Calculated properties

r2SCAN+D4 predicts that germanium telluride (GeTe) in #63 has a net magnetization of 0.00 Bohr magnetons per atom.
AMSET without the carriers' screening of phonons (r2SCAN's bands fitted to HSE06's, with spin-orbit coupling) gives AlSe in P63/mmc (temperature: 600, bands: hse06, carriers: holes, doping: 19) a p-type carrier mobility at 600 K computed with AMSET of 20 cm²/(V s), a second-best-axis μ$_p$ at 600 K computed with AMSET of 5 cm²/(V s), a POP share of the total hole scattering rate at 600 K (pure crystal) of 80 %, an inverse hole lifetime due to polar phonons in the impurity-free crystal at 600 K of 122.2 per ps, a hole mobility at p = 10¹⁹ cm⁻³ and 600 K (AMSET) of 14 cm²/(V s) and an electrical conductivity σ computed with AMSET for 10¹⁹ cm⁻³ hole doping at 600 K of 22 S/cm.
r2SCAN+rVV10 predicts that the (201) surface of CdSbSe2Cl in Pnma has a specific surface energy of 0.39 J m-2.
anisotropic Eliashberg theory in r2SCAN predicts that Rh3Cu in R-3m (spin-orbit: if heavy) has a T$_c$ (anisotropic Eliashberg, r2SCAN, any SOC correction included) of 0.6 K.
r²SCAN predicts that the (210) surface of LiBeAs in F-43m has a specific surface energy of 0.74 J m-2.
a photodiode's simulation (drift-diffusion, with HSE06's gap and AMSET on r2SCAN's bands) gives Tl$_2$BeSnTe$_4$ in #121 a photodiode f$_{3dB}$ of 1.92 GHz, a product of 3 dB bandwidth and QE of 1.92 GHz, a saturation current density J$_{sat}$ of 290.8 A/cm² and a QE (λ = 530 nm) of 100 %.
r²SCAN gives W2MnB2 in P4/mbm a ρ of 13.91 g/cc, an energy above the lowest-energy combination of other phases of -56 meV atom⁻¹, an atomization energy per atom of 6.74 eV/atom and a DOS at the Fermi level of 0.33 per eV per atom.
r²SCAN predicts that cesium scandium molybdate (CsScMo$_2$O$_8$) in #164 has a net magnetization of 0.00 Bohr magnetons per atom.